First-principles data

Formula; Symmetry; Theory; Average of the 13 shortest interatomic distances from the Nb site [angstrom]
NbTi2Ni2Si3; #6; DFT (PBEsol); 2.843